Simulation summary

## interstitial O near the a-Al2O3/a-SiO2 interface, 0.3 Å into the amorphous SiO2 from interface 2, bonded to 1 Al + 1 O + 1 Si at charge 0, bonded to 3 Al at charge -2
r2SCAN results
remark: one site in one model; a metastable level in HSE06; its depth differs with its charge; the same calculation in HSE06 missed its lab check
0/-1 CTL referenced to the VBM of amorphous Al2O3: 1.06 eV
-1/-2 CTL referenced to the VBM of amorphous Al2O3: 0.91 eV